DFT results

| Crystal | Symmetry | Case | Theory | Theoretical band gap [eV] |
|---|---|---|---|---|
| Ni3Cu3Ga2 | Pmmm, #47 | +3% equibiaxial strain in (010), other strain components zero | DFT-r2SCAN | 0.00 |